First-principles data

| formula | symmetry | case | method | remark | surface energy [J/m2] |
|---|---|---|---|---|---|
| orthorhombic Na<sub>2</sub>AuCoO<sub>4</sub> | Amm2, no. 38 | (010)-oriented surface, thickness t = 9.0 Å | r2SCAN+rVV10 | not the ground state | 0.43 |